Computed values

Calculations on a C atom (in C2H5; bonded to 3 H and C) of reacted ZnEt2 (split into C2H5Zn (on Al) and C2H5 (on Al)) on clean (111) surface of aluminum (adsorption density 0.91 nm⁻²) with PBEsol ΔSCF on r2SCAN+rVV10 geometries (remark: not checked against measurements; other products may be lower) yield a C 1s CLS (reference: C bonded to 3 H and C in gas-phase Et2Zn, work function φ of the adsorbate-free surface added) of -1.90 eV.

Calculations on an O atom (bonded to 1 In and 2 Zn at 1.91 to 2.01 Å) in amorphous InGaZnO<sub>4</sub> with a low mass density of 5.24 g cm⁻³ (melt-quench model no. 6, without defects) with r2SCAN with semicore states (remark: such values missed their lab check; a learned potential made the glass; the sign means little, as η is near 1) yield a ¹⁷O quadrupole coupling C_Q (eQV_zz/h) of -4.63 MHz.

Calculations on gallium-doped wurtzite Al<sub>0.67</sub>Sc<sub>0.33</sub>N (8.33% of cation sites) ((0001) film, -1% biaxial strain, Al<sub>28</sub>Sc<sub>16</sub>Ga<sub>4</sub>N<sub>48</sub> SQS cell, homogeneous polarization switching via the h-BN-like structure) with r2SCAN+rVV10 (remark: this method missed its lab check; real films switch at far lower fields) yield an intrinsic E<sub>c</sub> from the steepest slope of the path (forward) of 26.9 MV/cm and an E<sub>c</sub> (intrinsic, max. path slope, backward) of 27.0 MV/cm.

Calculations on the gas-phase reaction Cu(nacnac)(PMe3) → Cu(nacnac) + PMe3 (nacnac: N,N'-dimethyl-2,4-pentanediiminato) with PBE0-D3(BJ) (remark: this method missed its lab check) yield a reaction enthalpy for bond cleavage at 298 K of 144.7 kJ mol⁻¹ and a ΔrS(298 K, 1 bar) of 159 J/(mol K).

Calculations on solid Ti(C12H24N3)2Cl2 (C12H24N3 has SMILES CC(C)N=C([N-]C(C)C)N1CCCCC1) (molecular crystal, space group P-1, Z = 2 in the primitive cell) with PBE0-D4//rev-vdW-DF2 (remark: the same calculation in rev-vdW-DF2 missed its lab check on differences between like compounds) yield a static sublimation energy without vibrational contributions of 144.6 kJ mol⁻¹, a heat of sublimation at 298 K (approximated as static energy − 2RT) of 139.6 kJ mol⁻¹ and a change in D4 dispersion energy on sublimation (static, gas minus crystal) of 156.8 kJ mol⁻¹.

With PBE0-D3(BJ), we obtain for gaseous In(CF3)3 a dipole moment μ of 0.07 D, an E<sub>HOMO</sub> of -8.84 eV, a calculated HOMO–LUMO gap of 5.91 eV, a vibrational zero-point energy of 103.8 kJ mol⁻¹, an entropy at 298 K and standard pressure of 543 J/(mol K) and a harmonic IR peak position of the most intense band of 1141 cm-1.

Calculations on F on C's site next to a vacancy of C in 4H-SiC (P63mc) (4H polytype, charge +3, on the C site with 4 Si at 1.89 Å and the C site with 4 Si at 1.88 to 1.90 Å, atom: F with 3 Si at 1.83 to 2.28 Å, part of the defect) with PBEsol ΔSCF on r2SCAN geometries (remark: such values missed their lab check, which had only other elements) yield a F 1s XPS chemical shift vs. F on the C site (q = +1) of 0.72 eV.

With transition-state theory on r2SCAN+rVV10, we obtain for the etch step *WBr2 + *Br → WBr3(g) (the W is an adatom, and takes Br from the terrace) on W(110) with 0.9 Br/nm² on the terrace (1.13 nm² surface cell) (remark: not checked against measurements; the products lie above the transition state) a base-10 logarithm of the rate constant over the barrier, in s⁻¹, at 25 °C of -11.7, a base-10 logarithm of the rate constant over the barrier, in s⁻¹, at 250 °C of -1.2 and a base-10 logarithm of the rate constant over the barrier, in s⁻¹, at 600 °C of 4.3.